DFT results

With DFT-PBEsol, we obtain for the (0001) face of CrSi2-type TaGe2 (thickness t = 9.0 Å) a surface energy γ of 2.1 J/m².